Relaxed structures from a DFT study of these cases:
- tetrakis(dimethylamido)hafnium adsorbed on a full inhibitor layer of benzenethiol (bound by PhSH → C6H5S* + ½ H2; 1.9 per nm²) on bare Ru(0001)
- the reaction Hf(NMe2)4 → C8H23HfN4* + H* (by C-H scission; Hf(NMe2)4 = tetrakis(dimethylamido)hafnium) at a full inhibitor layer of benzenethiol (bound by PhSH → C6H5S* + ½ H2; 1.9 per nm²) on bare Ru(0001)
- the reaction [C6H5S]* + Hf(NMe2)4 → NMe2* + [C6H5S]Hf(NMe2)3* (Hf(NMe2)4 = tetrakis(dimethylamido)hafnium) at a full inhibitor layer of benzenethiol (bound by PhSH → C6H5S* + ½ H2; 1.9 per nm²) on bare Ru(0001)
- the reaction Hf(NMe2)4 → Hf(NMe2)3* + NMe2* (Hf(NMe2)4 = tetrakis(dimethylamido)hafnium) at a full inhibitor layer of benzenethiol (bound by PhSH → C6H5S* + ½ H2; 1.9 per nm²) on bare Ru(0001)
- tetrakis(dimethylamido)hafnium adsorbed on a full inhibitor layer of benzenethiol (bound by PhSH → C6H5S* + ½ H2; 1.9 per nm²), less one molecule per cell, on bare Ru(0001)
- the reaction Hf(NMe2)4 → C8H23HfN4* + H* (by C-H scission; Hf(NMe2)4 = tetrakis(dimethylamido)hafnium) at a full inhibitor layer of benzenethiol (bound by PhSH → C6H5S* + ½ H2; 1.9 per nm²), less one molecule per cell, on bare Ru(0001)

They can include metastable forms and reference structures, such as a clean host or a free molecule. Learned potentials proposed many of the starting structures, and made any amorphous part.

A slab (C26H39HfN4Ru100S3), relaxed in r2SCAN+rVV10 with the first 50 atoms held:
173
Lattice="13.485 0 0 -6.7425 11.6784 0 0 0 30" pbc="T T F"
Ru 0 1.557 6
Ru 2.697 1.557 6
Ru 5.394 1.557 6
Ru 8.091 1.557 6
Ru 10.788 1.557 6
Ru -1.349 3.893 6
Ru 1.348 3.893 6
Ru 4.045 3.893 6
Ru 6.742 3.893 6
Ru 9.439 3.893 6
Ru -2.697 6.229 6
Ru 0 6.229 6
Ru 2.697 6.229 6
Ru 5.394 6.229 6
Ru 8.091 6.229 6
Ru -4.046 8.564 6
Ru -1.349 8.564 6
Ru 1.348 8.564 6
Ru 4.045 8.564 6
Ru 6.742 8.564 6
Ru -5.394 10.9 6
Ru -2.697 10.9 6
Ru 0 10.9 6
Ru 2.697 10.9 6
Ru 5.394 10.9 6
Ru 1.348 0.779 8.126
Ru 4.045 0.779 8.126
Ru 6.742 0.779 8.126
Ru 9.439 0.779 8.126
Ru 12.136 0.779 8.126
Ru 0 3.114 8.126
Ru 2.697 3.114 8.126
Ru 5.394 3.114 8.126
Ru 8.091 3.114 8.126
Ru 10.788 3.114 8.126
Ru -1.349 5.45 8.126
Ru 1.348 5.45 8.126
Ru 4.045 5.45 8.126
Ru 6.742 5.45 8.126
Ru 9.439 5.45 8.126
Ru -2.697 7.786 8.126
Ru 0 7.786 8.126
Ru 2.697 7.786 8.126
Ru 5.394 7.786 8.126
Ru 8.091 7.786 8.126
Ru -4.046 10.121 8.126
Ru -1.349 10.121 8.126
Ru 1.348 10.121 8.126
Ru 4.045 10.121 8.126
Ru 6.742 10.121 8.126
Ru 8.097 1.548 10.246
Ru -0.02 1.569 10.225
Ru 2.709 1.562 10.218
Ru 5.4 1.568 10.245
Ru 10.775 1.556 10.248
Ru 9.441 3.88 10.22
Ru -2.676 6.238 10.225
Ru 2.696 6.207 10.228
Ru 8.074 6.24 10.24
Ru -1.345 8.574 10.248
Ru 1.339 8.572 10.217
Ru 4.065 8.573 10.241
Ru -5.394 10.878 10.238
Ru -0.011 10.901 10.245
Ru -1.354 3.89 10.27
Ru 1.356 3.89 10.271
Ru 4.053 3.883 10.251
Ru 6.745 3.891 10.277
Ru 0.004 6.232 10.268
Ru 5.393 6.235 10.276
Ru -4.051 8.559 10.271
Ru 6.742 8.562 10.259
Ru -2.697 10.901 10.274
Ru 2.697 10.896 10.276
Ru 5.399 10.897 10.271
Ru 12.131 0.733 12.343
Ru 1.336 0.769 12.251
Ru 6.748 0.781 12.284
Ru 9.429 0.768 12.294
Ru -0.001 3.145 12.302
Ru 2.702 3.134 12.341
Ru 5.415 3.103 12.298
Ru -1.318 5.434 12.305
Ru 1.326 5.43 12.308
Ru 6.733 5.438 12.312
Ru 9.447 5.464 12.254
Ru -2.732 7.819 12.344
Ru -0.021 7.773 12.336
Ru 2.711 7.776 12.257
Ru -4.028 10.12 12.312
Ru -1.347 10.137 12.293
Ru 4.04 10.135 12.315
Ru 6.696 10.138 12.349
Ru 4.084 0.771 12.368
Ru 8.077 3.09 12.354
Ru 10.815 3.094 12.356
Ru 4.093 5.463 12.351
Ru 5.405 7.735 12.36
Ru 8.13 7.81 12.358
Ru 1.335 10.153 12.369
C 1.304 2.16 14.323
C -2.762 4.832 14.328
C 8.249 4.822 14.338
S 4.35 6.786 14.33
C 1.529 7.032 14.312
S -4.01 7.375 14.317
S 6.391 11.537 14.308
C -4.28 11.649 14.341
C 1.236 0.723 14.35
C 9.482 5.564 14.353
C 2.798 7.709 14.356
C 2.812 9.145 14.355
C 3.734 0.636 14.507
C 3.771 2.065 14.482
C 9.504 2.689 14.493
C 2.565 2.848 14.478
C 8.248 3.383 14.494
C 10.746 3.397 14.501
C 0.288 7.76 14.467
C 0.339 9.198 14.473
C 1.588 9.898 14.51
H 0.389 2.717 14.562
H -1.843 5.386 14.564
H 7.332 5.371 14.59
H 1.523 5.96 14.553
H 3.759 9.636 14.609
H -4.344 10.583 14.592
H 9.515 1.651 14.817
H 4.687 2.553 14.797
H -0.554 9.725 14.804
H 2.576 3.828 14.943
H -0.556 7.273 14.942
H 4.556 0.091 14.955
H 7.395 2.908 14.963
H 11.612 2.928 14.953
H 1.634 10.879 14.971
H 6.566 8.86 15.31
H 5.828 4.125 15.665
H 4.216 4.381 16.303
H 7.063 7.473 16.272
C 6.706 8.505 16.34
H 4.748 10.472 16.525
C 5.252 4.199 16.603
H 1.139 5.396 16.829
H 7.509 9.111 16.793
H 0.985 7.912 16.943
H 5.288 3.211 17.094
N 5.49 8.569 17.126
H 7.803 4.919 17.174
C 5.074 9.92 17.42
N 5.729 5.25 17.459
H 2.475 4.612 17.691
C 1.816 5.485 17.697
N 2.574 6.713 17.671
H 2.299 8.797 17.717
C 1.714 7.874 17.764
Hf 4.603 6.901 17.876
H 5.895 10.503 17.866
C 7.053 4.995 17.978
H 4.248 9.92 18.138
H 7.094 4.056 18.552
H 1.184 5.413 18.596
H 7.366 5.803 18.645
H 1.146 7.884 18.708
H 6.602 8.365 19.67
N 4.822 7.274 19.868
H 3.06 6.283 20.437
C 5.954 7.961 20.451
C 3.919 6.785 20.889
H 6.558 7.293 21.085
H 5.631 8.8 21.087
H 3.536 7.604 21.517
H 4.413 6.068 21.563

A slab (C26H39HfN4Ru100S3), relaxed in r2SCAN+rVV10 with the first 50 atoms held:
173
Lattice="13.485 0 0 -6.7425 11.6784 0 0 0 30" pbc="T T F"
Ru 0 1.557 6
Ru 2.697 1.557 6
Ru 5.394 1.557 6
Ru 8.091 1.557 6
Ru 10.788 1.557 6
Ru -1.349 3.893 6
Ru 1.348 3.893 6
Ru 4.045 3.893 6
Ru 6.742 3.893 6
Ru 9.439 3.893 6
Ru -2.697 6.229 6
Ru 0 6.229 6
Ru 2.697 6.229 6
Ru 5.394 6.229 6
Ru 8.091 6.229 6
Ru -4.046 8.564 6
Ru -1.349 8.564 6
Ru 1.348 8.564 6
Ru 4.045 8.564 6
Ru 6.742 8.564 6
Ru -5.394 10.9 6
Ru -2.697 10.9 6
Ru 0 10.9 6
Ru 2.697 10.9 6
Ru 5.394 10.9 6
Ru 1.348 0.779 8.126
Ru 4.045 0.779 8.126
Ru 6.742 0.779 8.126
Ru 9.439 0.779 8.126
Ru 12.136 0.779 8.126
Ru 0 3.114 8.126
Ru 2.697 3.114 8.126
Ru 5.394 3.114 8.126
Ru 8.091 3.114 8.126
Ru 10.788 3.114 8.126
Ru -1.349 5.45 8.126
Ru 1.348 5.45 8.126
Ru 4.045 5.45 8.126
Ru 6.742 5.45 8.126
Ru 9.439 5.45 8.126
Ru -2.697 7.786 8.126
Ru 0 7.786 8.126
Ru 2.697 7.786 8.126
Ru 5.394 7.786 8.126
Ru 8.091 7.786 8.126
Ru -4.046 10.121 8.126
Ru -1.349 10.121 8.126
Ru 1.348 10.121 8.126
Ru 4.045 10.121 8.126
Ru 6.742 10.121 8.126
Ru 8.098 1.547 10.246
Ru -0.018 1.568 10.226
Ru 2.708 1.562 10.219
Ru 5.4 1.568 10.245
Ru 10.776 1.556 10.248
Ru 9.441 3.881 10.22
Ru -2.677 6.237 10.225
Ru 2.696 6.207 10.228
Ru 8.075 6.24 10.24
Ru -1.345 8.574 10.248
Ru 1.339 8.571 10.217
Ru 4.065 8.573 10.241
Ru -5.394 10.878 10.238
Ru -0.011 10.901 10.245
Ru -1.354 3.89 10.27
Ru 1.356 3.889 10.271
Ru 4.054 3.882 10.251
Ru 6.744 3.891 10.277
Ru 0.004 6.232 10.268
Ru 5.393 6.234 10.275
Ru -4.05 8.558 10.272
Ru 6.743 8.562 10.259
Ru -2.697 10.9 10.273
Ru 2.697 10.896 10.276
Ru 5.4 10.896 10.271
Ru 12.132 0.731 12.343
Ru 1.337 0.769 12.254
Ru 6.747 0.78 12.284
Ru 9.429 0.768 12.295
Ru -0.001 3.144 12.303
Ru 2.703 3.136 12.343
Ru 5.415 3.103 12.298
Ru -1.317 5.433 12.304
Ru 1.326 5.43 12.308
Ru 6.732 5.437 12.312
Ru 9.445 5.464 12.257
Ru -2.731 7.818 12.344
Ru -0.022 7.772 12.337
Ru 2.711 7.775 12.257
Ru -4.027 10.118 12.311
Ru -1.348 10.137 12.294
Ru 4.04 10.134 12.315
Ru 6.697 10.137 12.349
Ru 4.082 0.769 12.364
Ru 8.076 3.089 12.355
Ru 10.815 3.095 12.355
Ru 4.095 5.462 12.35
Ru 5.405 7.736 12.359
Ru 8.131 7.81 12.359
Ru 1.336 10.152 12.367
C 1.289 2.161 14.323
C -2.766 4.83 14.336
C 8.245 4.83 14.336
S 4.353 6.787 14.329
C 1.532 7.029 14.308
S -4.006 7.378 14.318
S 6.392 11.53 14.309
C -4.278 11.661 14.349
C 1.233 0.723 14.354
C 9.482 5.566 14.356
C 2.8 7.709 14.357
C 2.811 9.144 14.361
C 3.732 0.657 14.504
C 3.758 2.088 14.472
C 9.49 2.69 14.486
C 2.544 2.86 14.478
C 8.238 3.39 14.492
C 10.736 3.394 14.499
H 1.528 5.957 14.547
C 0.289 7.755 14.466
C 0.337 9.193 14.474
C 1.586 9.895 14.511
H 0.369 2.71 14.561
H -1.846 5.378 14.572
H 7.33 5.382 14.585
H 3.756 9.638 14.615
H -4.332 10.594 14.6
H 9.497 1.651 14.81
H 4.671 2.584 14.785
H -0.556 9.719 14.804
H 2.548 3.836 14.949
H -0.552 7.267 14.945
H 4.557 0.123 14.96
H 7.384 2.919 14.965
H 11.599 2.919 14.952
H 1.629 10.878 14.967
H 6.573 8.819 15.296
H 5.827 4.122 15.728
H 4.202 4.443 16.298
H 7.068 7.438 16.269
C 6.722 8.474 16.328
H 4.772 10.465 16.537
C 5.216 4.217 16.641
H 1.152 5.462 16.838
H 7.537 9.077 16.763
H 1.024 7.98 16.923
H 5.192 3.228 17.13
N 5.519 8.558 17.13
H 7.769 4.845 17.276
C 5.125 9.917 17.425
N 5.704 5.247 17.518
H 2.452 4.671 17.748
C 1.805 5.553 17.724
N 2.579 6.771 17.705
H 2.335 8.858 17.71
C 1.735 7.945 17.76
H 5.966 10.496 17.835
Hf 4.607 6.921 17.922
C 7.005 4.939 18.065
H 4.324 9.932 18.171
H 7 3.992 18.627
H 1.147 5.5 18.606
H 7.331 5.727 18.748
H 1.148 7.98 18.692
H 6.693 8.259 19.663
N 4.821 7.341 19.903
H 2.974 6.547 20.503
C 5.994 7.985 20.457
C 3.863 7.011 20.936
H 5.729 8.905 21.001
H 6.525 7.332 21.167
H 3.54 7.907 21.489
H 4.284 6.312 21.676

A slab (C26H39HfN4Ru100S3), relaxed in r2SCAN+rVV10 with the first 50 atoms held:
173
Lattice="13.485 0 0 -6.7425 11.6784 0 0 0 30" pbc="T T F"
Ru 0 1.557 6
Ru 2.697 1.557 6
Ru 5.394 1.557 6
Ru 8.091 1.557 6
Ru 10.788 1.557 6
Ru -1.349 3.893 6
Ru 1.348 3.893 6
Ru 4.045 3.893 6
Ru 6.742 3.893 6
Ru 9.439 3.893 6
Ru -2.697 6.229 6
Ru 0 6.229 6
Ru 2.697 6.229 6
Ru 5.394 6.229 6
Ru 8.091 6.229 6
Ru -4.046 8.564 6
Ru -1.349 8.564 6
Ru 1.348 8.564 6
Ru 4.045 8.564 6
Ru 6.742 8.564 6
Ru -5.394 10.9 6
Ru -2.697 10.9 6
Ru 0 10.9 6
Ru 2.697 10.9 6
Ru 5.394 10.9 6
Ru 1.348 0.779 8.126
Ru 4.045 0.779 8.126
Ru 6.742 0.779 8.126
Ru 9.439 0.779 8.126
Ru 12.136 0.779 8.126
Ru 0 3.114 8.126
Ru 2.697 3.114 8.126
Ru 5.394 3.114 8.126
Ru 8.091 3.114 8.126
Ru 10.788 3.114 8.126
Ru -1.349 5.45 8.126
Ru 1.348 5.45 8.126
Ru 4.045 5.45 8.126
Ru 6.742 5.45 8.126
Ru 9.439 5.45 8.126
Ru -2.697 7.786 8.126
Ru 0 7.786 8.126
Ru 2.697 7.786 8.126
Ru 5.394 7.786 8.126
Ru 8.091 7.786 8.126
Ru -4.046 10.121 8.126
Ru -1.349 10.121 8.126
Ru 1.348 10.121 8.126
Ru 4.045 10.121 8.126
Ru 6.742 10.121 8.126
Ru 10.778 1.545 10.245
Ru -0.015 1.561 10.225
Ru 2.696 1.557 10.223
Ru 5.399 1.558 10.243
Ru 8.088 1.554 10.236
Ru 9.443 3.878 10.216
Ru -2.673 6.229 10.223
Ru 2.692 6.21 10.234
Ru 8.069 6.238 10.232
Ru -1.341 8.575 10.245
Ru 1.339 8.571 10.216
Ru 4.062 8.57 10.234
Ru -5.396 10.88 10.236
Ru -1.352 3.895 10.251
Ru 1.356 3.897 10.265
Ru 4.045 3.892 10.267
Ru 6.743 3.893 10.252
Ru -0.005 6.224 10.253
Ru 5.387 6.225 10.281
Ru -4.056 8.567 10.264
Ru 6.748 8.554 10.267
Ru -2.699 10.905 10.261
Ru -0.011 10.897 10.253
Ru 2.689 10.89 10.267
Ru 5.399 10.899 10.26
Ru 9.425 5.441 12.245
Ru 2.693 7.786 12.228
Ru 12.152 0.734 12.346
Ru 1.329 0.839 12.309
Ru 6.757 0.82 12.277
Ru 9.428 0.772 12.277
Ru 0.004 3.14 12.271
Ru 2.696 3.134 12.292
Ru 5.429 3.099 12.307
Ru 8.116 3.094 12.349
Ru 10.812 3.053 12.349
Ru 1.318 5.376 12.311
Ru 6.749 5.448 12.31
Ru -2.712 7.791 12.296
Ru -0.027 7.764 12.332
Ru -1.353 10.136 12.287
Ru 4.031 10.14 12.301
Ru 6.672 10.119 12.316
Ru 4.089 0.817 12.386
Ru -1.381 5.405 12.365
Ru 4.039 5.468 12.419
Ru 5.399 7.751 12.358
Ru 8.136 7.771 12.35
Ru -4.022 10.108 12.424
Ru 1.317 10.163 12.394
H 5.383 4.582 13.377
C 1.397 7.197 14.33
S -3.878 7.382 14.299
C 2.684 7.852 14.326
C 2.744 9.293 14.341
S 6.164 11.355 14.344
C 1.186 0.01 14.352
C 1.742 1.316 14.403
C 3.197 1.45 14.389
C 8.661 3.349 14.449
C 8.608 4.797 14.378
C -2.355 5.017 14.392
C 9.783 5.601 14.351
S 4.204 6.909 14.367
C 4.057 0.314 14.501
C 9.997 2.764 14.475
C 11.174 3.561 14.494
C 0.185 7.96 14.467
C 0.283 9.406 14.46
C 1.549 10.066 14.538
C -4.695 10.521 14.473
C -3.286 10.669 14.528
H 7.669 5.307 14.606
H 1.367 6.132 14.58
H 3.705 9.753 14.598
H 3.591 2.417 14.664
H 10.09 1.731 14.803
H 1.147 2.152 14.759
H -0.589 9.964 14.789
H 5.045 0.441 14.934
H -1.392 3.108 14.855
H -0.681 7.51 14.94
H -5.138 9.626 14.881
H 7.89 2.837 15.02
H -1.604 5.565 14.965
H -2.718 9.847 14.95
H 1.622 11.065 14.955
H 7.331 8.106 15.418
H 2.489 4.215 15.529
H 5.184 2.781 15.686
C 5.308 3.832 15.942
H 6.301 4.264 15.864
H 5.799 8.695 16.007
C 6.768 8.296 16.337
N 4.353 4.557 16.399
C 3.004 4.02 16.482
H 3 2.945 16.669
H 1.481 8.57 16.802
H 7.263 9.086 16.92
H 8.578 6.361 16.961
H 3.263 10.289 17.031
N 6.603 7.08 17.118
Hf 4.665 6.643 17.188
H 2.468 4.523 17.289
H 1.815 6.918 17.325
C 2.028 7.973 17.543
N 3.453 8.236 17.505
C 7.823 6.601 17.721
H 4.818 9.816 17.734
C 3.744 9.628 17.767
H 7.628 5.701 18.307
H 8.26 7.354 18.393
H 1.6 8.194 18.532
H 5.803 4.191 18.624
H 3.38 9.927 18.761
N 4.438 5.755 19.019
C 5.139 4.548 19.412
H 4.441 3.731 19.655
H 3.122 7.159 19.859
C 3.608 6.219 20.113
H 5.756 4.722 20.305
H 2.829 5.484 20.372
H 4.205 6.381 21.022

A slab (C26H39HfN4Ru100S3), relaxed in r2SCAN+rVV10 with the first 50 atoms held:
173
Lattice="13.485 0 0 -6.7425 11.6784 0 0 0 30" pbc="T T F"
Ru 0 1.557 6
Ru 2.697 1.557 6
Ru 5.394 1.557 6
Ru 8.091 1.557 6
Ru 10.788 1.557 6
Ru -1.349 3.893 6
Ru 1.348 3.893 6
Ru 4.045 3.893 6
Ru 6.742 3.893 6
Ru 9.439 3.893 6
Ru -2.697 6.229 6
Ru 0 6.229 6
Ru 2.697 6.229 6
Ru 5.394 6.229 6
Ru 8.091 6.229 6
Ru -4.046 8.564 6
Ru -1.349 8.564 6
Ru 1.348 8.564 6
Ru 4.045 8.564 6
Ru 6.742 8.564 6
Ru -5.394 10.9 6
Ru -2.697 10.9 6
Ru 0 10.9 6
Ru 2.697 10.9 6
Ru 5.394 10.9 6
Ru 1.348 0.779 8.126
Ru 4.045 0.779 8.126
Ru 6.742 0.779 8.126
Ru 9.439 0.779 8.126
Ru 12.136 0.779 8.126
Ru 0 3.114 8.126
Ru 2.697 3.114 8.126
Ru 5.394 3.114 8.126
Ru 8.091 3.114 8.126
Ru 10.788 3.114 8.126
Ru -1.349 5.45 8.126
Ru 1.348 5.45 8.126
Ru 4.045 5.45 8.126
Ru 6.742 5.45 8.126
Ru 9.439 5.45 8.126
Ru -2.697 7.786 8.126
Ru 0 7.786 8.126
Ru 2.697 7.786 8.126
Ru 5.394 7.786 8.126
Ru 8.091 7.786 8.126
Ru -4.046 10.121 8.126
Ru -1.349 10.121 8.126
Ru 1.348 10.121 8.126
Ru 4.045 10.121 8.126
Ru 6.742 10.121 8.126
Ru 10.778 1.547 10.246
Ru -0.015 1.562 10.225
Ru 2.692 1.56 10.221
Ru 8.085 1.558 10.245
Ru -1.35 3.894 10.245
Ru 9.439 3.875 10.229
Ru -2.678 6.228 10.223
Ru 2.69 6.213 10.236
Ru 8.072 6.238 10.235
Ru -1.337 8.576 10.238
Ru 1.342 8.572 10.217
Ru 4.064 8.569 10.234
Ru -5.397 10.881 10.236
Ru -0.011 10.896 10.243
Ru 5.396 1.566 10.257
Ru 1.358 3.898 10.265
Ru 4.039 3.891 10.253
Ru 6.743 3.89 10.253
Ru -0.004 6.227 10.255
Ru 5.384 6.225 10.273
Ru -4.056 8.569 10.262
Ru 6.751 8.555 10.265
Ru -2.699 10.905 10.257
Ru 2.689 10.89 10.264
Ru 5.4 10.897 10.259
Ru 2.705 7.781 12.245
Ru 12.147 0.728 12.344
Ru 1.323 0.843 12.308
Ru 6.755 0.79 12.293
Ru 9.443 0.762 12.276
Ru 0.004 3.143 12.271
Ru 2.711 3.143 12.291
Ru 5.403 3.141 12.308
Ru 10.814 3.051 12.347
Ru 1.327 5.386 12.313
Ru 9.415 5.441 12.262
Ru 6.739 5.455 12.291
Ru -2.704 7.802 12.288
Ru -0.019 7.773 12.322
Ru -1.351 10.144 12.278
Ru 4.028 10.135 12.304
Ru 6.676 10.117 12.314
Ru 4.077 0.813 12.37
Ru 8.128 3.098 12.425
Ru -1.38 5.414 12.354
Ru 4.07 5.449 12.376
Ru 5.415 7.725 12.354
Ru 8.145 7.772 12.355
Ru -4.023 10.117 12.417
Ru 1.316 10.157 12.386
H 6.718 2.315 13.358
S 4.288 6.806 14.35
C 1.473 7.144 14.312
S -3.843 7.441 14.301
C 2.768 7.774 14.341
C 2.852 9.212 14.343
S 6.163 11.342 14.339
C 1.18 0.019 14.354
C 1.708 1.337 14.4
C 3.156 1.502 14.377
C 8.727 4.841 14.414
C -2.243 5.124 14.4
C 9.878 5.67 14.36
C 4.04 0.387 14.497
C 10.167 2.841 14.49
C 8.814 3.396 14.49
C 11.319 3.671 14.481
C 0.267 7.929 14.452
C 0.391 9.371 14.481
C 1.665 10.009 14.528
C -4.677 10.548 14.476
C -3.273 10.732 14.528
H 3.527 2.487 14.63
H 1.423 6.074 14.552
H 3.819 9.658 14.603
H 1.096 2.164 14.746
H 7.784 5.333 14.66
H 10.292 1.816 14.831
H -1.225 3.237 14.811
H -0.469 9.94 14.821
H 5.034 0.531 14.909
H -0.599 7.488 14.933
H -5.096 9.645 14.89
H -2.679 9.92 14.935
H 1.76 11.009 14.937
H -1.512 5.679 14.99
H 8.09 2.885 15.12
H 7.256 8.207 15.33
H 6.249 4.337 15.425
H 5.312 2.731 15.519
C 5.361 3.797 15.735
H 5.731 8.691 16.021
H 2.447 3.948 16.085
C 6.737 8.335 16.285
N 4.455 4.413 16.408
H 3.38 2.629 16.825
C 3.242 3.712 16.803
H 8.694 6.504 16.86
H 1.465 8.165 16.873
H 7.217 9.133 16.868
N 6.674 7.091 17.035
H 3.08 10.049 17.092
Hf 4.771 6.519 17.16
H 1.976 6.546 17.351
N 3.474 8.021 17.533
C 7.931 6.695 17.625
C 2.085 7.614 17.592
H 2.939 4.063 17.79
C 3.637 9.43 17.809
H 4.689 9.718 17.758
H 7.802 5.786 18.214
H 8.322 7.479 18.29
H 6.079 4.112 18.485
H 1.656 7.764 18.595
H 3.268 9.681 18.815
N 4.703 5.627 19.002
C 5.472 4.444 19.33
H 4.824 3.602 19.624
H 3.406 6.984 19.94
H 6.155 4.631 20.171
C 3.951 6.067 20.16
H 3.228 5.303 20.49
H 4.615 6.264 21.014

A slab (C18H15Ru100S3), relaxed in r2SCAN+rVV10 with the first 50 atoms held:
136
Lattice="13.485 0 0 -6.7425 11.6784 0 0 0 22.5" pbc="T T F"
Ru 0 1.557 6
Ru 2.697 1.557 6
Ru 5.394 1.557 6
Ru 8.091 1.557 6
Ru 10.788 1.557 6
Ru -1.349 3.893 6
Ru 1.348 3.893 6
Ru 4.045 3.893 6
Ru 6.742 3.893 6
Ru 9.439 3.893 6
Ru -2.697 6.229 6
Ru 0 6.229 6
Ru 2.697 6.229 6
Ru 5.394 6.229 6
Ru 8.091 6.229 6
Ru -4.046 8.564 6
Ru -1.349 8.564 6
Ru 1.348 8.564 6
Ru 4.045 8.564 6
Ru 6.742 8.564 6
Ru -5.394 10.9 6
Ru -2.697 10.9 6
Ru 0 10.9 6
Ru 2.697 10.9 6
Ru 5.394 10.9 6
Ru 1.348 0.779 8.126
Ru 4.045 0.779 8.126
Ru 6.742 0.779 8.126
Ru 9.439 0.779 8.126
Ru 12.136 0.779 8.126
Ru 0 3.114 8.126
Ru 2.697 3.114 8.126
Ru 5.394 3.114 8.126
Ru 8.091 3.114 8.126
Ru 10.788 3.114 8.126
Ru -1.349 5.45 8.126
Ru 1.348 5.45 8.126
Ru 4.045 5.45 8.126
Ru 6.742 5.45 8.126
Ru 9.439 5.45 8.126
Ru -2.697 7.786 8.126
Ru 0 7.786 8.126
Ru 2.697 7.786 8.126
Ru 5.394 7.786 8.126
Ru 8.091 7.786 8.126
Ru -4.046 10.121 8.126
Ru -1.349 10.121 8.126
Ru 1.348 10.121 8.126
Ru 4.045 10.121 8.126
Ru 6.742 10.121 8.126
Ru -0.013 1.565 10.228
Ru 2.697 1.555 10.23
Ru 8.094 1.55 10.245
Ru 4.043 3.885 10.246
Ru 9.442 3.878 10.214
Ru -2.676 6.236 10.225
Ru 2.694 6.211 10.232
Ru 8.073 6.237 10.236
Ru 1.338 8.571 10.224
Ru 4.062 8.572 10.237
Ru 6.751 8.562 10.244
Ru -5.393 10.886 10.238
Ru 5.395 1.562 10.25
Ru 10.776 1.555 10.251
Ru -1.354 3.893 10.264
Ru 1.359 3.893 10.264
Ru 6.743 3.893 10.262
Ru 0.007 6.235 10.269
Ru 5.387 6.229 10.266
Ru -4.05 8.569 10.271
Ru -1.348 8.576 10.255
Ru -2.698 10.906 10.265
Ru -0.016 10.898 10.254
Ru 2.692 10.897 10.275
Ru 5.398 10.904 10.262
Ru 9.447 5.449 12.238
Ru 1.337 0.837 12.319
Ru 6.744 0.797 12.28
Ru 9.422 0.769 12.295
Ru 0.006 3.138 12.274
Ru 2.709 3.14 12.292
Ru 5.399 3.116 12.276
Ru -1.316 5.437 12.309
Ru 1.334 5.386 12.312
Ru 6.731 5.436 12.304
Ru 5.411 7.73 12.34
Ru -2.726 7.781 12.332
Ru -0.016 7.769 12.344
Ru 2.715 7.773 12.261
Ru 8.125 7.777 12.336
Ru -1.36 10.135 12.292
Ru 4.034 10.139 12.306
Ru 6.676 10.122 12.311
Ru 12.155 0.746 12.354
Ru 4.093 0.826 12.413
Ru 8.071 3.093 12.354
Ru 10.814 3.092 12.35
Ru 4.093 5.447 12.363
Ru -4.023 10.11 12.428
Ru 1.325 10.155 12.377
C 8.238 4.76 14.346
C 10.717 4.771 14.327
C 9.473 5.499 14.344
S 4.388 6.798 14.312
C 1.563 7.058 14.338
S -4.023 7.297 14.301
C 2.861 9.165 14.345
S 6.188 11.363 14.333
C 1.21 0.017 14.361
C 1.779 1.321 14.426
C 2.835 7.726 14.359
C 4.071 0.291 14.532
C 3.237 1.449 14.463
C 9.494 2.632 14.486
C 8.238 3.326 14.502
C 10.739 3.339 14.5
C 0.328 7.796 14.484
C 0.393 9.235 14.499
C 1.644 9.923 14.521
C -4.692 10.511 14.487
C -3.283 10.65 14.539
H -1.852 5.326 14.565
H 7.323 5.307 14.6
H 1.552 5.985 14.565
H 3.811 9.65 14.597
H 9.507 1.589 14.797
H 1.182 2.156 14.777
H 3.64 2.39 14.827
H -0.485 9.774 14.84
H 11.614 2.865 14.928
H -5.155 9.622 14.897
H -2.715 9.822 14.949
H 5.06 0.394 14.965
H 7.375 2.85 14.954
H -0.518 7.315 14.963
H 1.702 10.909 14.966
